Simulation summary

Q: What does r2SCAN give for Si-substituted InGaZnO4 (R3m, 11.1% of the Ga sublattice, 1.4×10²¹ cm⁻³) (crystalline, Ga and Zn in distinct layers, ordered neutral dopants, lattice constants fixed at pristine r2SCAN values, SOC neglected) (remark: the same calculation in HSE06 missed its lab check)?
A: The optical effective mass along c (undoped host with as many electrons in rigid bands) is 0.519 m_e and the optical effective mass perpendicular to c (undoped host with as many electrons in rigid bands) is 0.444 m_e.

Q: What does r2SCAN give for Ta-substituted InGaZnO4 (R3m, 25% of the Ga sublattice, 3.1×10²¹ cm⁻³) (crystalline, Ga and Zn in distinct layers, ordered neutral dopants, lattice constants fixed at pristine r2SCAN values, SOC neglected) (remark: the same calculation in HSE06 missed its lab check; dopant states pin the Fermi level, so the carrier count is an estimate)?
A: The optical effective mass along c (undoped host with as many electrons in rigid bands) is 0.979 m_e and the optical effective mass perpendicular to c (undoped host with as many electrons in rigid bands) is 0.595 m_e.

Task: estimate the TASK on r2SCAN geometries result for Si3Ge (P-4m2) with Bi on 6.25% of the Ge sites (7.5×10²⁰ cm⁻³) (ordered alloy, periodic array of neutral dopants, at the undoped r2SCAN lattice, no spin-orbit coupling) (remark: the same calculation in HSE06 missed its lab check).
Answer: optical effective mass along c (undoped host with as many electrons in rigid bands) 0.404 m_e and optical effective mass perpendicular to c (undoped host with as many electrons in rigid bands) 0.450 m_e

Task: estimate the TASK on r2SCAN geometries result for aluminum-doped 4H-SiC (P6_3mc) with [Al_Si] = 7.6×10²⁰ cm⁻³ (1.56% of that sublattice) (dopants: neutral and periodic, site: hexagonal, neighbors: 4 C, lattice: undoped r2SCAN, site symmetry: 3m, SOC: off) (remark: the same calculation in HSE06 missed its lab check; another form is close in energy, and other methods may prefer it).
Answer: optical effective mass along c (undoped host with as many holes in rigid bands) 0.990 m_e and optical effective mass perpendicular to c (undoped host with as many holes in rigid bands) 1.08 m_e

Task: estimate the TASK on r2SCAN geometries result for ZnO (P63mc) with In on 6.25% of the Zn sites (2.6×10²¹ cm⁻³) (periodic array of neutral dopants, at the undoped r2SCAN lattice, no spin-orbit coupling) (remark: the same calculation in HSE06 missed its lab check).
Answer: optical effective mass along c (undoped host with as many electrons in rigid bands) 0.545 m_e and optical effective mass perpendicular to c (undoped host with as many electrons in rigid bands) 0.567 m_e

Q: What does TASK on r2SCAN+rVV10 geometries give for V-doped 2H-WS2 (P63/mmc) with 4.17% of W sites substituted (7.7×10²⁰ cm⁻³) (bulk layered material, ordered neutral dopants, lattice constants fixed at pristine r2SCAN+rVV10 values, SOC neglected) (remark: the same calculation in HSE06 missed its lab check)?
A: The optical effective mass along c (undoped host with as many holes in rigid bands) is 0.923 m_e and the optical effective mass perpendicular to c (undoped host with as many holes in rigid bands) is 0.698 m_e.

Q: What does LAK on r2SCAN geometries give for F-substituted ZnO (P63mc, O-site dopant fraction 1.39%, dopant density 5.9×10²⁰ cm⁻³) (periodically doped with neutral impurities, r2SCAN cell parameters from before doping, excluding SOC) (remark: the same calculation in HSE06 missed its lab check)?
A: The optical effective mass along c (undoped host with as many electrons in rigid bands) is 0.389 m_e and the optical effective mass perpendicular to c (undoped host with as many electrons in rigid bands) is 0.403 m_e.

Task: estimate the TASK on r2SCAN geometries result for Al-substituted R3m InGaZnO4 (Zn-site fraction 6.25%, dopant density 7.7×10²⁰ cm⁻³) (crystalline, Ga and Zn in distinct layers, ordered neutral dopants, lattice constants fixed at pristine r2SCAN values, SOC neglected) (remark: the same calculation in HSE06 missed its lab check).
Answer: optical effective mass along c (undoped host with as many electrons in rigid bands) 0.414 m_e and optical effective mass perpendicular to c (undoped host with as many electrons in rigid bands) 0.396 m_e

Task: estimate the LAK on r2SCAN geometries result for Si-substituted R3m InGaZnO4 (Ga-site fraction 6.25%, dopant density 7.7×10²⁰ cm⁻³) (crystalline, Ga and Zn in distinct layers, ordered neutral dopants, lattice constants fixed at pristine r2SCAN values, SOC neglected) (remark: the same calculation in HSE06 missed its lab check).
Answer: optical effective mass along c (undoped host with as many electrons in rigid bands) 0.400 m_e and optical effective mass perpendicular to c (undoped host with as many electrons in rigid bands) 0.391 m_e

Task: estimate the TASK on r2SCAN geometries result for InGaZnO4 (R3m) with Ta on 11.1% of the Ga sites (1.4×10²¹ cm⁻³) (crystal with Ga and Zn in separate layers, periodic array of neutral dopants, at the undoped r2SCAN lattice, no spin-orbit coupling) (remark: the same calculation in HSE06 missed its lab check).
Answer: optical effective mass along c (undoped host with as many electrons in rigid bands) 1.08 m_e and optical effective mass perpendicular to c (undoped host with as many electrons in rigid bands) 0.531 m_e

Q: What does r2SCAN on r2SCAN+rVV10 geometries give for 2H-WS2 (P63/mmc) with Nb on 12.5% of the W sites (2.3×10²¹ cm⁻³) (bulk layered crystal, periodic array of neutral dopants, at the undoped r2SCAN+rVV10 lattice, no spin-orbit coupling) (remark: the same calculation in HSE06 missed its lab check)?
A: The optical effective mass along c (undoped host with as many holes in rigid bands) is 1.12 m_e and the optical effective mass perpendicular to c (undoped host with as many holes in rigid bands) is 0.761 m_e.

Task: estimate the r2SCAN result for F-doped SnO2 (P42/mnm, 2.08% of O sites substituted, 1.1×10²¹ cm⁻³) (periodically doped with neutral impurities, r2SCAN cell parameters from before doping, excluding SOC) (remark: the same calculation in HSE06 missed its lab check).
Answer: optical effective mass along c (undoped host with as many electrons in rigid bands) 0.356 m_e and optical effective mass perpendicular to c (undoped host with as many electrons in rigid bands) 0.435 m_e

Task: estimate the r2SCAN on r2SCAN+rVV10 geometries result for 2H-phase MoS2 (P63/mmc) with 6.25% substitution of As for S (dopant density 2.3×10²¹ cm⁻³) (bulk layered material, ordered neutral dopants, lattice constants fixed at pristine r2SCAN+rVV10 values, SOC neglected) (remark: the same calculation in HSE06 missed its lab check).
Answer: optical effective mass along c (undoped host with as many holes in rigid bands) 1.17 m_e and optical effective mass perpendicular to c (undoped host with as many holes in rigid bands) 0.885 m_e

Q: What does LAK on r2SCAN geometries give for Si-substituted InGaZnO4 (R3m, 11.1% of the Zn sublattice, 1.4×10²¹ cm⁻³) (crystalline, Ga and Zn in distinct layers, ordered neutral dopants, lattice constants fixed at pristine r2SCAN values, SOC neglected) (remark: the same calculation in HSE06 missed its lab check)?
A: The optical effective mass along c (undoped host with as many electrons in rigid bands) is 0.957 m_e and the optical effective mass perpendicular to c (undoped host with as many electrons in rigid bands) is 0.535 m_e.

Q: What does r2SCAN give for Zr-substituted R3m InGaZnO4 (In-site fraction 6.25%, dopant density 7.7×10²⁰ cm⁻³) (crystalline, Ga and Zn in distinct layers, ordered neutral dopants, lattice constants fixed at pristine r2SCAN values, SOC neglected) (remark: the same calculation in HSE06 missed its lab check)?
A: The optical effective mass along c (undoped host with as many electrons in rigid bands) is 0.395 m_e and the optical effective mass perpendicular to c (undoped host with as many electrons in rigid bands) is 0.389 m_e.

Task: estimate the LAK on r2SCAN geometries result for Si3Ge (P-4m2) with Al on 1.56% of the Ge sites (1.9×10²⁰ cm⁻³) (ordered alloy, periodic array of neutral dopants, at the undoped r2SCAN lattice, no spin-orbit coupling) (remark: the same calculation in HSE06 missed its lab check).
Answer: optical effective mass along c (undoped host with as many holes in rigid bands) 0.326 m_e and optical effective mass perpendicular to c (undoped host with as many holes in rigid bands) 0.330 m_e